First-principles data

At the HISS level, an O vacancy near the interface of amorphous HfO2 on amorphous In2O3 (1.3 Å into the amorphous In2O3 from interface 1, total charge +1, reaction: H in the O vacancy → the vacancy + H on a nearby anion) (remark: one path at one site in one model; may include a change elsewhere in the stack; not checked against measurements) shows an E_a,fwd of 1.72 eV.

According to r2SCAN+rVV10, a regular Si-O bond near the interface of HfO2/SiO2 on Si0.75Ge0.25(001) strained to Si (0.5 Å into the amorphous SiO2 from interface 1, the upper (001) face of Si0.75Ge0.25 against SiO2, total charge 0, reaction: Si-O + H2O → Si-OH + H-O) (remark: one path at one site in one model; not checked against measurements) has an E_a,fwd of 2.70 eV.

According to r2SCAN, a near-interface C dangling bond with three Si neighbours in SiO2 on the polar 4H-SiC surfaces (0.8 Å into the 4H-SiC from interface 2, the C face, (000-1), of 4H-SiC against SiO2, total charge 0, reaction: C• + H2 → C-H + H) (remark: one path at one site in one model; the same calculation in HSE06 missed its lab check) has an E_a,fwd of 0.05 eV.

At the HSE06 level, a near-interface N dangling bond back-bonded to three Ga atoms in Al2SiO5/GaN(0001) (1.1 Å into the GaN from interface 2, the N face, (000-1), of GaN against Al2SiO5, total charge +1, reaction: among the atoms of N-H + H on an anion, a step that breaks N-H, Al-O, O-H, O-Al, Al-O and Al-O and forms N-H, Al-O, O-Al, Al-O, O-Al and O-H) (remark: one path at one site in one model; a more direct path may be much lower; an end point may not be fully relaxed; more than one step, with one saddle converged; the path dips below its start; not checked against measurements) shows an E_a,fwd of 0.55 eV.

At the HISS level, oxygen vacancy (V_O) close to the interface between amorphous SiO2 and amorphous InGaZnO4 (model 2) (5.4 Å into the amorphous SiO2 from interface 1, total charge 0, reaction: Si-Si + H2 → Si-H + H-Si) (remark: one path at one site in one model; may include a change elsewhere in the stack; not checked against measurements) shows an E_a,fwd of 2.39 eV, a reverse reaction barrier of 2.91 eV and a reaction energy, ΔE of -0.52 eV.

At the HISS level, O vacancy near the amorphous HfO2/amorphous InGaZn4O7 interface (0.9 Å into the amorphous InGaZn4O7 from interface 2, total charge +2, reaction: H in the O vacancy + H on a nearby anion → the vacancy + H2) (remark: one path at one site in one model; the H2 is bound to the site; an end point may not be fully relaxed; more than one step, with one saddle converged; the path dips below its start; no saddle lies above both ends; not checked against measurements) shows an E_a,fwd of 2.26 eV.

According to RPBE, an O₂Si≡Si• centre near the SiO2/Si(110) interface (1.4 Å into the amorphous SiO2 from interface 1, total charge 0, reaction: Si• + H2O → Si-OH + H) (remark: one path at one site in one model; the released atom ends up bonded, not free; an end point may not be fully relaxed; more than one step, with one saddle converged; the path dips below its start; not checked against measurements) has an E_a,fwd of 0.50 eV.

At the HISS level, an O vacancy near the interface of monoclinic HfO2(001) on amorphous SiO2 (0.6 Å into the amorphous SiO2 from interface 1, total charge +1, reaction: H in the O vacancy → the vacancy + H on a nearby anion) (remark: one path at one site in one model; not checked against measurements) shows an E_a,fwd of 2.33 eV, a reverse reaction barrier of 0.96 eV and a reaction energy, ΔE of 1.37 eV.

At the HSE06 level, a regular In-O bond near the interface of amorphous Al2O3 on amorphous In3GaZn2O8 (3.3 Å into the amorphous In3GaZn2O8 from interface 2, total charge 0, reaction: among the atoms of In-O + HF, a step that breaks Zn-O and O-H and forms Zn-O, Zn-O and O-H) (remark: one path at one site in one model; a more direct path may be much lower; not checked against measurements) shows an E_a,fwd of 1.07 eV and a reverse reaction barrier of 1.36 eV.

At the LC-ωPBE level, a Si dangling bond (backed by three Si) near the interface of HfSiO4 on Si(001) (0.6 Å into the Si from interface 1, the upper (001) face of Si against HfSiO4, total charge 0, reaction: Si• + H2O → Si-OH + H) (remark: one path at one site in one model; the released atom ends up bonded, not free; an end point may not be fully relaxed; more than one step, with one saddle converged; the path dips below its start; the reactants have a lower arrangement; not checked against measurements) shows an E_a,fwd of 1.03 eV.

At the HSE06 level, a regular Ga-O bond near the interface of Al2O3 on Ga-terminated GaAs(001) (0.6 Å into the amorphous Al2O3 from interface 1, the upper cation-terminated (001) face of GaAs against Al2O3, total charge 0, reaction: Ga-O + H2 → Ga-H + H-O) (remark: one path at one site in one model; not checked against measurements) shows an E_a,fwd of 0.94 eV, a reverse reaction barrier of 0.50 eV and a reaction energy, ΔE of 0.44 eV.

According to r2SCAN, a regular Al-O bond near the interface of Al2O3 on GaN(0001) (1.6 Å into the amorphous Al2O3 from interface 1, the Ga face, (0001), of GaN against Al2O3, total charge 0, reaction: among the atoms of Al-O + HF, a step that breaks O-Al, Al-O and O-Al and forms Ga-O, O-Al, O-Al, O-Al, Al-O and Al-F) (remark: one path at one site in one model; a more direct path may be much lower; not checked against measurements) has an E_a,fwd of 0.97 eV and a reverse reaction barrier of 1.18 eV.